Mn3(P2O7)2 in No. 14 | r2SCAN+U | compression modulus: 61 GPa
MgAlCrO4 in No. 74 | HSE06 | calculated Eg: 5.22 eV
W2FeB2 in No. 127 | r²SCAN | E_f: -0.38 eV/atom
Li2CdGeS4 in No. 82 | AFQMC on cohesion (against r2SCAN) | AFQMC correction to the cohesive energy: 0.10 eV/atom
MnNi2 in No. 123 | r²SCAN | modulus of rigidity: 97 GPa | modulus of elasticity: 246 GPa
Ba6Ni5O15 in No. 155 | r2SCAN+U | compression modulus: 109 GPa
caesium zirconate in No. 63 | HSE06 | magnetic moment per atom: 0.00 Bohr magnetons per atom
RbMgBO3 in No. 198 | r²SCAN | E_f: -2.62 eV/atom